Simulation summary

DFT (PBEsol) gives Ni2GeO4 (nickel orthogermanate) in Fd-3m (-0.75% biaxial strain in the (001) plane) (remark: doubtful) an effective mass of electrons of 0.76 m0. GLLB-SC gives InAl4BN6 in Cm (at 3 GPa) an effective mass of electrons of 0.35 m0. revTPSS predicts that KLaTi2O6 in Amm2 has an effective mass of electrons of 0.96 m0. r2SCAN meta-GGA predicts that Na2CO3 (disodium carbonate) in C2/m (+2.4% biaxial strain in the (100) plane) has an effective mass of electrons of 0.61 m0. DFT-LDA gives GeF2 (germanium(II) fluoride) in Pnma an effective mass of electrons of 1.01 m0. DFT (PBEsol) predicts that ordered PbHf0.5Zr0.5O3 in R3m has an effective mass of electrons of 0.35 m0. r2SCAN+rVV10 predicts that VNiP2S6 in C2 (remark: doubtful) has an effective mass of electrons of 1.51 m0. DFT (PBE) gives AlPO4 in P63mc (-1.2% biaxial strain in the (0001) plane) an effective mass of electrons of 0.61 m0. GLLB-SC gives SnSiC2 in P3m1 (+3% uniaxial strain along [1-100]) an effective mass of electrons of 0.41 m0. r2SCAN meta-GGA gives a two-dimensional crystal of GeSb2STe3 (+1.5% uniaxial strain in its plane, at right angles to a shortest lattice vector) an effective mass of electrons of 0.17 m0. DFT (PBE) gives Ca2ZrSnO6 in P4/mmm (on the lattice of Sr2ZrSnO6) an effective mass of electrons of 0.32 m0. r2SCAN meta-GGA gives LiGaMo2O8 in P-1 (-3.6% biaxial strain in the (010) plane, other dimensions held) an effective mass of electrons of 5.54 m0. DFT (PBEsol) predicts that ScInO3 in R3c has an effective mass of electrons of 0.39 m0. DFT-LDA predicts that ordered LiTa0.5Nb0.5O3 in R-3 has an effective mass of electrons of 0.59 m0. DFT (PBEsol) gives SrPbTi2O6 in P4/mmm (+2.25% biaxial strain in the (001) plane, other dimensions held) (remark: doubtful) an effective mass of electrons of 0.64 m0. mBJ gives KLaHfO4 in P4/nmm an effective mass of electrons of 3.44 m0.